DFT results

Q: What does r²SCAN+rVV10 give for Hg4SeS3 (P3221)?
A: The bulk modulus B is 24 GPa.

Task: estimate the DFT-HSE06 result for SmAlO3 (Pnma).
Answer: phonon thermal conductivity along a at 300 K from the BTE with HSE06 force constants 8.33 W/m-K, BTE-calculated LTC along the b axis at 300 K using HSE06 8.64 W/m-K, c-axis κ_l at T = 300 K obtained by solving the BTE at the HSE06 level 10.22 W/m-K, phonon mean free path at 50% cumulative lattice thermal conductivity at 300 K (BTE, HSE06) 77.5 nm, directionally averaged lattice thermal conductivity κ_L of the isotopically pure crystal at 300 K from the HSE06 phonon BTE 9.18 W/m-K and HSE06-BTE ratio of four-phonon to total scattering for heat-conducting modes at T = 300 K 5.0 %

Task: estimate the DFT-r2SCAN result for Mn₄FeGe (C2/m).
Answer: formation enthalpy -0.08 eV per atom

Q: What does DFT-r2SCAN give for a (110) slab of MgAs₂ (I4₁22)?
A: The surface energy γ is 0.62 J m⁻².